r2SCAN+D3(BJ)-ATM run on Ti3RuAl2 (P4/mmm) finished: density of electronic states g(E) within roughly 0.4 eV on either side of the Fermi level = 0.800 states/eV per atom